A 2D slab of 2H-PbI₂ (1L) was studied in rVV10, where its CBM depth below vacuum equals 3.96 eV.
the Al1 Ga1 P3 Tl1 (010) surface (Imm2, No. 44) (8.0 Å thick) was studied in PBE, where its CBM depth below vacuum equals 4.05 eV.
A 2D slab of Bi1 Sb1 Sn1 Te4 was studied in HSE06@PBE, where its CBM depth below vacuum equals 4.25 eV.
Within r2SCAN+D3(BJ), the Bi2 Li9 Sb1 (001) surface (Immm, No. 71) (7.0 Å thick) is found to have a CBM depth below vacuum of 3.39 eV.
the R8 Sn (112̄0) surface (R3̄, No. 148) (H-terminated 12.7 Å slab) was studied in RPBE+D3, where its CBM depth below vacuum equals 4.00 eV.
Within PBE, a 2D slab of Pb1 Sb2 Te4 is found to have a CBM depth below vacuum of 4.42 eV.
The (010) surface of HfTiO4 (P2/c) (11.2 Å film) was studied in PBE, where its CBM depth below vacuum equals 4.44 eV.
Within LDA+U, the 2H delafossite CuInO₂ (112̄0) surface (6.7 Å thick) is found to have a CBM depth below vacuum of 4.90 eV.
Measurements on SiO2 (phase not stated) find an electron affinity of 0.9 eV. The (10-10) surface of alpha-quartz SiO2 (P3121) (10.0 Å film) was studied in LAK, where its CBM depth below vacuum equals 3.66 eV.
Experiment gives AlN (phase not stated) an electron affinity of 1.9 eV (clean surface, approximate). Within PBEsol+D3(BJ), the layered hexagonal AlN (101̄0) surface (P6₃/mmc, No. 194) (8.6 Å thick) is found to have a CBM depth below vacuum of 2.90 eV.
Within LDA, a 2D slab of Sb2 Te3 (R3̄m, No. 166) (2-layer-thick film) is found to have a CBM depth below vacuum of 3.72 eV.
Within vdW-DF2, the Al1 Ga1 In1 N3 (112̄0) surface (P3m1, No. 156) (4.9 Å thick) is found to have a CBM depth below vacuum of 4.60 eV.
The (010) surface of HfZrO4 (Pmmn) (5.4 Å film) was studied in HSE06@PBE, where its CBM depth below vacuum equals 1.67 eV.
Experiment gives Nb2O5 (phase not stated) an electron affinity of 4.25 eV (from conduction band minimum versus vacuum). The (010) surface of Nb2O5 (Pmmn) (6.4 Å film) was studied in PBEsol, where its CBM depth below vacuum equals 3.98 eV.
Within HSE06, a film with its surfaces parallel to the (110) planes of O4 Si1 Th1 (with a thickness of about 13 Å) is found to have a CBM depth below vacuum of 2.22 eV.
Within revPBE+D3(BJ), a 2D slab of Bi2 S1 Se1 Te1 (R3m, No. 160) (3-layer-thick film) (remark: doubtful) is found to have a CBM depth below vacuum of 5.45 eV.